[DFT-LDA] SiGe(010) surface in Pmm2, no. 25, 5.9 Å film, hydrogen-capped: E_surf with the bulk solid and H₂ molecules as reference states = 0.059 J/m2
[DFT (PBE)] 2H-SiC(101̄0) surface, 10.7 Å film, hydrogen-capped: E_surf with the bulk solid and H₂ molecules as reference states = -0.046 J/m2
[DFT (PBEsol)] 4H-Ge(0001) surface, 6.6 Å film, hydrogen-capped: E_surf with the bulk solid and H₂ molecules as reference states = 0.288 J/m2
[DFT (PBEsol)] Si2GeSn in P3m1, (11-20) surface, 6.1 Å film, hydrogen-capped: E_surf with the bulk solid and H₂ molecules as reference states = 0.215 J/m2